Calculated properties

When the reactant complex of the gas-phase protolysis W(NH2)2Br3 + NH3 → W(NH2)3Br2 + HBr (doublet) is calculated with PBE0-D3(BJ)//ωB97X-D3(BJ) (remark: not checked against measurements; strong spin-orbit coupling is left out), the H − H(separated reactants) at 298 K is -98.5 kJ mol⁻¹.
When an In atom (bonded to 5 O; to 6 O without the defect; 2.56 Å from the defect) at an O vacancy holding one H (charge +1; as H on metal; the missing O was bonded to 4 In; nearest metals In at 2.3 Å, In at 2.4 Å, In at 2.5 Å, In at 2.6 Å and In at 3.5 Å) in amorphous In<sub>2</sub>O<sub>3</sub> is calculated with LAK on r²SCAN geometries (remark: such values missed their lab check, which had only other elements; a learned potential made the glass), the ¹¹⁵In quadrupole coupling C_Q (eQV_zz/h) is -288 MHz.
We ran DD-r²SCAN on B on the C site paired with Mg on the Si site in 4H-SiC (h site of Si, k site of C, net magnetization 2 μB in the +1 charge state and 1 μB in the 0 charge state, +1 charge state in a metastable structure) (remark: one charge is never the lowest (negative U)) and found that its ΔQ (+1/0) is 0.77 amu^½ Å and its largest atomic displacement between the +1 and 0 charge states is 0.06 Å.
When the reaction SiH3(NiPr2) → SiH3* + NiPr2* (dissociative adsorption) on GaAs(110) surface without adsorbates (1.35 nm² slab cell) is calculated with r²SCAN+rVV10, the interatomic distance of the newly created Si-As bond in the reaction product is 2.34 Å and the interatomic distance of the newly created N-Ga bond in the reaction product is 1.86 Å.
We ran r²SCAN with HSE06 band edges on Ge on the Ta site in ferroelectric LiTaO<sub>3</sub> in No. 161 (remark: a charge may not be stable; the host's gap is unsure; this method missed its lab check) and found that its transition level (-1/-3) above E<sub>v</sub> is 5.07 eV and its transition level (-1/-3) below E<sub>c</sub> is 0.37 eV.
We ran PBE0-D3(BJ)//ωB97X-D3(BJ) on an intermediate in the gas-phase ligand-exchange reaction NbF<sub>5</sub> + In(CH<sub>3</sub>)<sub>3</sub> → Nb(CH<sub>3</sub>)F<sub>4</sub> + In(CH<sub>3</sub>)<sub>2</sub>F (total spin 0, having both the existing and the new bonds) (remark: not checked against measurements) and found that its H − H(separated reactants) at 298 K is -52.6 kJ mol⁻¹.
When CH<sub>2</sub>OH(ads) on CH<sub>2</sub>CHCH<sub>2</sub>-precovered Mo(321) with a CH<sub>2</sub>CHCH<sub>2</sub> areal density of 2.7 × 10^14 cm⁻² (simulation cell of 1.11 nm² in the surface plane) is calculated with RPBE//rev-vdW-DF2 (remark: the same calculation in rev-vdW-DF2 missed its lab check on clean surfaces), the ΔE<sub>form</sub> with CH<sub>4</sub>, H<sub>2</sub>O and H<sub>2</sub> gases as the energy reference is 1.71 eV and the ΔE<sub>ads</sub> relative to the clean surface (positive = weaker adsorption) is 0.73 eV.
When a surface Hf atom (bonded to 6 O, and to F of the adsorbate; 3.3 Å below the adsorbate-free surface's top heavy atom) beside intact adsorbed SiMe3F on amorphous HfO2 with 6.7 OH per nm² (coverage 0.84 per nm²) is calculated with PBEsol ΔSCF on r²SCAN+rVV10 geometries (remark: its lab check passed, but had no case like this; one small patch, and a learned potential made the glass; less sure for a transition metal in a compound), the Hf 4f7/2 chemical shift referenced to the substrate's own Hf 4f7/2 line is 0.30 eV.